Ge (space group Fd-3m), Ni on Ge's site at the 30° Shockley partial, Burgers vector 1/6⟨112⟩, line along ⟨110⟩, glide plane (111), core structure: glide set, with its core atoms paired along the line, one defect per 16.1 Å of line by DFT (r2SCAN) -> nearest-neighbor distance of Ni at the dislocation core, charge state -2 2.28 Å, Löwdin charge on Ni at the dislocation core in charge state -2 0.54 e, distance of the lowest-energy site from the dislocation core centre, charge state -2 2.1 Å, Voronoi excess volume, before segregation, of its most favourable core site at charge -2 8.5 %
hexagonal SiC (space group P6_3mc, No. 186), Ni dopant on the Si sublattice at the C core of the 90° Shockley partial on the basal plane, 4H polytype, Burgers vector 1/3⟨1-100⟩, line along ⟨11-20⟩, glide plane (0001), core structure: glide set, with the double-period reconstruction, one defect per 12.3 Å of line by DFT (r2SCAN) -> d_min(Ni–X) in bulk, X = any neighboring atom, charge state -1 1.97 Å, Löwdin charge of Ni in the bulk, charge state -1 1.12 e, local magnetic moment of Ni in the bulk host, charge state -1 (Hirshfeld partitioning) 1.58 Bohr magnetons
hexagonal GaN (space group P6_3mc, No. 186), nickel on the gallium sublattice at a threading screw dislocation with b = [0001], b = [0001], u = [0001], lowest-energy core of those found, linear defect density 1/(10.4 Å) by DFT (r2SCAN) -> d_min(Ni–X) in bulk, X = any neighboring atom, charge state 0 1.94 Å, Löwdin charge of Ni in the bulk, charge state 0 1.37 e, local magnetic moment of Ni in the bulk host, charge state 0 (Hirshfeld partitioning) 1.85 Bohr magnetons, relaxation volume in the bulk, charge state 0 -0.6 Å³
cubic Si (space group Fd-3m, No. 227), Ni_Si at a Lomer edge dislocation, Burgers vector 1/2⟨110⟩, line along ⟨110⟩, glide plane (001), core structure: 5/7 ring, one defect per 15.4 Å of line by DFT (r2SCAN) (remark: the crystal between the cell's cores is strongly sheared) -> d_min(Ni–X) in bulk, X = any neighboring atom, charge state -1 2.25 Å, Löwdin charge of Ni in the bulk, charge state -1 0.61 e, local magnetic moment of Ni in the bulk host, charge state -1 (Hirshfeld partitioning) 1.00 Bohr magnetons
Ni dissolved interstitially in amorphous silicon nitride SiN:H with 20% H, defect charge -1, energetically preferred site of each cell, arithmetic mean over cells by DFT (r2SCAN) (remark: this method missed its lab check; the glass is a bond-switching model; the guest binds to a flaw of the glass in some cells) -> shortest Ni–X distance (X = any atom) 1.54 Å
Mo (space group Im-3m), Ni on Mo's site at the 1/2⟨111⟩ 71° mixed dislocation, Burgers vector 1/2⟨111⟩, line along ⟨111⟩, glide plane (110), one defect per 8.1 Å of line by DFT (PBEsol) -> dNN(Ni) at the dislocation core 2.43 Å, q_Löwdin(Ni) at the dislocation core 0.43 e, core-centre distance of the minimum-energy site 1.4 Å, percentage excess in Voronoi volume at its preferred site in the pristine core -3.4 %